Calculated properties

Crystal & System & Method & Remark & E − E$_{rutile}$ [meV per formula unit] \\
\hline
α-PbO2-type TiO2 with 4 Sb for Ti and 1 Ti vacancy in 16 formula units & lowest arrangement found, stress-free & DFT-LDA & the same calculation in r2SCAN+rVV10 missed its lab check; the rutile cell can't hold a distortion that may lower it; these methods wrongly put other TiO2 phases below rutile; the α-PbO2-type cell's phonons weren't tested & 10.8 \\
α-PbO$_{2}$-type (TiO$_{2}$)_16 cell with In occupying 1 and V occupying 1 of the Ti positions & lowest arrangement found, stress-free & DFT-LDA & the same calculation in r2SCAN+rVV10 missed its lab check; these methods wrongly put other TiO2 phases below rutile; the α-PbO2-type cell's phonons weren't tested & -40.5 \\
anatase TiO2 with 4 V for Ti and 1 Ti vacancy in 16 formula units & lowest arrangement found, stress-free & DFT (PBEsol) & the same calculation in r2SCAN+rVV10 missed its lab check; these methods wrongly put other TiO2 phases below rutile & -70.0 \\